Computed values

monoclinic calcium chromium rhenium oxide Ca2CrRe2O12 [C2/c, No. 15], temperature: 300; Boltzmann equation in r2SCAN; isotropic average of the lattice thermal conductivity tensor at 300 K (Boltzmann transport, r2SCAN meta-GGA) 1.08 W/(m K); smallest eigenvalue of the κ_L tensor at 300 K (r2SCAN-BTE) 1.03 W/(m K); κ_L anisotropy (max/min) at 300 K from the r²SCAN phonon BTE 1.12; mode-averaged phonon linewidth normalized by frequency at 300 K with the r2SCAN meta-GGA 3.9 %; proportion of κ_L due to wave-like phonon tunnelling at 300 K (Boltzmann equation, r2SCAN) 34.07 %
cubic strontium neodymium oxide Sr3NdO4 [Pm-3m, No. 221]; r²SCAN; difference in %R between polarizations (λ = 633 nm) 0 points; avg. imaginary dielectric constant from band-to-band transitions (800–2500 nm) 0.3; mean absorption cross section per unit volume of a small sphere in water at wavelengths from 700 to 1350 nm 42.0 μm² per μm³; mean absorption cross section per unit volume of a small sphere in water at wavelengths from 400 to 700 nm 11.1 μm² per μm³
AgAuGa2Te4 [I-4], (102) surface; r2SCAN+rVV10; surface energy per unit area 0.4 J m⁻²
KTl3Cu4O4 [C2]; r2SCAN+U; theoretical bandgap energy 1.1 eV
Zr2BS MAX phase, spin-orbit: if heavy; r²SCAN; line resistivity at 8 nm linewidth and 300 K (square cross-section, r2SCAN with any spin-orbit coupling correction) 29.9 μΩ-cm
rhombohedral Sr-Cu-Zn compound SrCuZn2 [R-3m, No. 166]; PBEsol; atomic volume 21 Å³ per atom
(40-1)-oriented monoclinic Tb2OBr3 surface [C2/m, No. 12]; r2SCAN+rVV10; surface energy per unit area 0.2 J m⁻²
oP10-chromium tetraboride; r2SCAN, from the optical spectrum; intraband plasma energy ħω_p 2.20 eV
monoclinic K2SeS4 [C2/c, No. 15]; r²SCAN; crystal density 2.25 g/cc; signed distance to the hull of all other phases (positive above) 12 meV per atom; E_coh per atom 2.98 eV per atom
Ca3NdO4 [Pm-3m]; r²SCAN; formation energy from the elements -3.1 eV per atom
orthorhombic NaCaMgSbO [Pmmm, No. 47]; r2SCAN+rVV10; atomic volume 19 Å³ per atom
orthorhombic hafnium tin oxide HfSnO4 [Pmmm, No. 47]; DD-RSH-CAM with spin-orbit coupling; theoretical energy by which the lowest direct gap exceeds the band gap with the DD-RSH-CAM functional 0.00 eV
TiMo6S8 [P1]; HSE06; theoretical bandgap energy 0.8 eV
tetragonal strontium scandium germanide SrScGe [P4/nmm, No. 129]; r²SCAN; crystal density 4.13 g/cc; signed distance to the hull of all other phases (positive above) 36 meV per atom; E_coh per atom 3.95 eV per atom; DOS at the Fermi level 0.12 per eV per atom
monoclinic calcium zinc germanide CaZn2Ge2 [C2/m, No. 12]; r²SCAN; magnetic moment per atom 0.0 μB per atom
orthorhombic potassium tin niobium oxide K2SnNb3O9 [Pmm2, No. 25]; r²SCAN; crystal density 5.23 g/cc; signed distance to the hull of all other phases (positive above) 60 meV per atom; E_coh per atom 5.89 eV per atom; DOS at the Fermi level 0.19 per eV per atom
cubic potassium tungsten oxide KWO3 [Pm-3m, No. 221], spin-orbit: if heavy; Ziman's formula (on r2SCAN's electron-phonon coupling, with PBEsol's spin-orbit correction); temperature coefficient of the phonon-limited resistivity at 300 K (r2SCAN, with any spin-orbit correction) 0.537 % per K
YP3N6 [Fdd2]; HSE06; formation energy from the elements -0.8 eV per atom
monoclinic B3O2F5 [Cc, No. 9]; HSE06; theoretical smallest direct gap 10.92 eV
tetragonal titanium niobium oxide TiNb4O5 [P4/mmm, No. 123]; PBEsol; formation energy from the elements -2.2 eV per atom
monoclinic Fe3Rh2TeSe12 [P2/m, No. 10]; r²SCAN; atomic volume 19 Å³ per atom
V2Cr2SiB6 [Cmmm]; r²SCAN; crystal density 5.49 g/cc; signed distance to the hull of all other phases (positive above) 17 meV per atom; E_coh per atom 5.83 eV per atom; DOS at the Fermi level 0.38 per eV per atom
TaB [I41/amd], (112) surface; r²SCAN; work function Φ 4.3 eV [experiment: TaB (Cmcm): work function = 2.89 eV]
orthorhombic AlV3O6F2 [Pmma, No. 51]; r2SCAN+U; formation energy from the elements -2.8 eV per atom